| Compound | Symmetry | Method | Volume [Å³/atom] |
|---|---|---|---|
| Fe2ZrSi2 | I4/mmm | MACE-MPA-0 (machine-learned potential) | 14.0 |
| monoclinic VNiGe | P21/m, #11 | GGA-PBEsol | 12.4 |
| tetragonal V4CrMn | P4/mmm, #123 | r2SCAN meta-GGA | 12.3 |
| tetragonal Cu10Zn8InSn | I4/mmm, #139 | MACE-MPA-0 (machine-learned potential) | 14.0 |